Computed values

We ran the study of adsorption in the RPA (on RPBE's orbitals and structures) on the Nb2C (0001) surface (No. 164) (sites: 2) and found that its ΔE_RPA(top − best non-top site) for CO is 0.76 eV.